Simulation summary

Calculations on CsH₆IrZn [P312, no. 149] with DFT (r2SCAN) yield a mean Bader basin volume V_Bader of Cs of 39.9 Å3, a mean Bader basin volume V_Bader of Ir of 20.2 Å3, a mean Bader basin volume V_Bader of Zn of 12.9 Å3 and a mean Bader basin volume V_Bader of H of 7.8 Å3.
Calculations on Al₂Cu₈Ga [C2/m, no. 12] with DFT (r2SCAN) yield a mean Bader basin volume V_Bader of Cu of 13.3 Å3, a mean Bader basin volume V_Bader of Ga of 12.8 Å3 and a mean Bader basin volume V_Bader of Al of 7.6 Å3.
With DFT (r2SCAN), we obtain for Pd₄PtY [C2/m, no. 12] a mean Bader basin volume V_Bader of Y of 12.8 Å3, a mean Bader basin volume V_Bader of Pd of 16.8 Å3 and a mean Bader basin volume V_Bader of Pt of 19.1 Å3.
Calculations on BaAg4 [Fmmm] with DFT (r2SCAN) yield a mean Bader basin volume V_Bader of Ba of 28.1 Å3 and a mean Bader basin volume V_Bader of Ag of 24.2 Å3.
With r2SCAN+rVV10, we obtain for Cu₂K₃P₂Rb [Pm, no. 6] a mean Bader basin volume V_Bader of Rb of 27.3 Å3, a mean Bader basin volume V_Bader of K of 22.0 Å3, a mean Bader basin volume V_Bader of Cu of 22.5 Å3 and a mean Bader basin volume V_Bader of P of 35.6 Å3.
With DFT (r2SCAN), we obtain for WFe3 [Immm] a mean Bader basin volume V_Bader of W of 15.4 Å3 and a mean Bader basin volume V_Bader of Fe of 11.6 Å3.
Calculations on MoPd2Au [R-3m] with DFT (r2SCAN) yield a mean Bader basin volume V_Bader of Mo of 14.2 Å3, a mean Bader basin volume V_Bader of Pd of 15.5 Å3 and a mean Bader basin volume V_Bader of Au of 17.3 Å3.
Calculations on Ca₂Ge₃MgNi₄ [P4̄m2, no. 115] with DFT (r2SCAN) yield a mean Bader basin volume V_Bader of Ca of 13.2 Å3, a mean Bader basin volume V_Bader of Mg of 6.3 Å3, a mean Bader basin volume V_Bader of Ni of 17.7 Å3 and a mean Bader basin volume V_Bader of Ge of 20.7 Å3.
Calculations on O₈ReY₃ [P2₁/c, no. 14] with DFT (r2SCAN) yield a mean Bader basin volume V_Bader of Y of 12.1 Å3, a mean Bader basin volume V_Bader of Re of 8.4 Å3 and a mean Bader basin volume V_Bader of O of 12.5 Å3.
With r2SCAN+rVV10, we obtain for RbCdAuSe2 [Cmme] a mean Bader basin volume V_Bader of Rb of 29.0 Å3, a mean Bader basin volume V_Bader of Cd of 19.3 Å3, a mean Bader basin volume V_Bader of Au of 27.6 Å3 and a mean Bader basin volume V_Bader of Se of 33.3 Å3.
With DFT (r2SCAN), we obtain for Pd2CuGa [P4/mmm] a mean Bader basin volume V_Bader of Pd of 16.0 Å3, a mean Bader basin volume V_Bader of Cu of 11.2 Å3 and a mean Bader basin volume V_Bader of Ga of 11.7 Å3.
Calculations on TcOCl2 [C2/m] with r2SCAN+rVV10 yield a mean Bader basin volume V_Bader of Tc of 11.7 Å3, a mean Bader basin volume V_Bader of O of 12.6 Å3 and a mean Bader basin volume V_Bader of Cl of 25.0 Å3.
With DFT (r2SCAN), we obtain for Ir₂MoTa [I4/mmm, no. 139] a mean Bader basin volume V_Bader of Ta of 12.2 Å3, a mean Bader basin volume V_Bader of Mo of 13.3 Å3 and a mean Bader basin volume V_Bader of Ir of 17.8 Å3.
Calculations on Ba6PdP [C2/m] with r2SCAN+rVV10 yield a mean Bader basin volume V_Bader of Ba of 54.3 Å3, a mean Bader basin volume V_Bader of Pd of 47.8 Å3 and a mean Bader basin volume V_Bader of P of 43.7 Å3.
Calculations on H₂I₂O₃Pb₃ [C2/m, no. 12] with DFT (r2SCAN) yield a mean Bader basin volume V_Bader of Pb of 25.5 Å3, a mean Bader basin volume V_Bader of O of 15.7 Å3, a mean Bader basin volume V_Bader of H of 4.0 Å3 and a mean Bader basin volume V_Bader of I of 50.1 Å3.
Calculations on Ag₂BaGaTe₄ [I4̄2m, no. 121] with r2SCAN+rVV10 yield a mean Bader basin volume V_Bader of Ag of 24.8 Å3, a mean Bader basin volume V_Bader of Ba of 27.8 Å3, a mean Bader basin volume V_Bader of Ga of 16.8 Å3 and a mean Bader basin volume V_Bader of Te of 38.6 Å3.
With r2SCAN+U, we obtain for U(PO4)(OH) [Cmce] a mean Bader basin volume V_Bader of U of 16.1 Å3, a mean Bader basin volume V_Bader of H of 2.5 Å3, a mean Bader basin volume V_Bader of P of 2.8 Å3 and a mean Bader basin volume V_Bader of O of 15.5 Å3.
Calculations on Rb₅Se₃ [I4/m, no. 87] with r2SCAN+rVV10 yield a mean Bader basin volume V_Bader of Rb of 28.8 Å3 and a mean Bader basin volume V_Bader of Se of 45.5 Å3.
With r2SCAN+U+rVV10, we obtain for TlMnSn2Cl8 [P-1] a mean Bader basin volume V_Bader of Tl of 31.1 Å3, a mean Bader basin volume V_Bader of Mn of 9.7 Å3, a mean Bader basin volume V_Bader of Sn of 24.5 Å3 and a mean Bader basin volume V_Bader of Cl of 28.8 Å3.
Calculations on Au₁₀InSr [Pmmm, no. 47] with DFT (r2SCAN) yield a mean Bader basin volume V_Bader of Sr of 18.8 Å3, a mean Bader basin volume V_Bader of Au of 21.0 Å3 and a mean Bader basin volume V_Bader of In of 23.1 Å3.
With DFT (r2SCAN), we obtain for Hf2ZrNi4Bi2Sb2 [I-42m] a mean Bader basin volume V_Bader of Hf of 15.0 Å3, a mean Bader basin volume V_Bader of Zr of 14.8 Å3, a mean Bader basin volume V_Bader of Ni of 16.6 Å3, a mean Bader basin volume V_Bader of Bi of 28.0 Å3 and a mean Bader basin volume V_Bader of Sb of 29.2 Å3.
Calculations on HfCuSi2 [P4/nmm] with DFT (r2SCAN) yield a mean Bader basin volume V_Bader of Hf of 13.5 Å3, a mean Bader basin volume V_Bader of Cu of 12.2 Å3 and a mean Bader basin volume V_Bader of Si of 17.3 Å3.
Calculations on I₂S₂Ti [C2/m, no. 12] with r2SCAN+rVV10 yield a mean Bader basin volume V_Bader of Ti of 9.7 Å3, a mean Bader basin volume V_Bader of S of 25.0 Å3 and a mean Bader basin volume V_Bader of I of 40.8 Å3.
Calculations on Ca₂CoSi₂ [C2/m, no. 12] with DFT (r2SCAN) yield a mean Bader basin volume V_Bader of Ca of 14.2 Å3, a mean Bader basin volume V_Bader of Co of 17.6 Å3 and a mean Bader basin volume V_Bader of Si of 26.7 Å3.
Calculations on Br₅ClCs₂Ta [I4mm, no. 107] with r2SCAN+rVV10 yield a mean Bader basin volume V_Bader of Cs of 36.6 Å3, a mean Bader basin volume V_Bader of Ta of 13.3 Å3, a mean Bader basin volume V_Bader of Br of 36.4 Å3 and a mean Bader basin volume V_Bader of Cl of 31.9 Å3.
Calculations on As₃Ti₄ [I4̄3d, no. 220] with DFT (r2SCAN) yield a mean Bader basin volume V_Bader of Ti of 11.0 Å3 and a mean Bader basin volume V_Bader of As of 22.9 Å3.
With DFT (r2SCAN), we obtain for CuHfPt₂ [I4/mmm, no. 139] a mean Bader basin volume V_Bader of Hf of 11.7 Å3, a mean Bader basin volume V_Bader of Pt of 19.1 Å3 and a mean Bader basin volume V_Bader of Cu of 11.8 Å3.
Calculations on IrRh₄V₅ [P4/mmm, no. 123] with DFT (r2SCAN) yield a mean Bader basin volume V_Bader of V of 9.7 Å3, a mean Bader basin volume V_Bader of Rh of 17.1 Å3 and a mean Bader basin volume V_Bader of Ir of 18.1 Å3.
With DFT (r2SCAN), we obtain for Rh6In5Al [Cmmm] a mean Bader basin volume V_Bader of Rh of 18.5 Å3, a mean Bader basin volume V_Bader of In of 14.7 Å3 and a mean Bader basin volume V_Bader of Al of 6.8 Å3.
With DFT (r2SCAN), we obtain for La4AgAl3 [P4/mmm] a mean Bader basin volume V_Bader of La of 25.4 Å3, a mean Bader basin volume V_Bader of Ag of 29.7 Å3 and a mean Bader basin volume V_Bader of Al of 29.9 Å3.
With r2SCAN+rVV10, we obtain for Ca₂Cl₇Cs₂Rb [I4/mmm, no. 139] a mean Bader basin volume V_Bader of Cs of 39.5 Å3, a mean Bader basin volume V_Bader of Rb of 30.8 Å3, a mean Bader basin volume V_Bader of Ca of 12.5 Å3 and a mean Bader basin volume V_Bader of Cl of 35.3 Å3.
Calculations on BiSn₂Te₆Tl₃ [C2/m, no. 12] with r2SCAN+rVV10 yield a mean Bader basin volume V_Bader of Tl of 30.3 Å3, a mean Bader basin volume V_Bader of Bi of 26.9 Å3, a mean Bader basin volume V_Bader of Sn of 23.9 Å3 and a mean Bader basin volume V_Bader of Te of 38.4 Å3.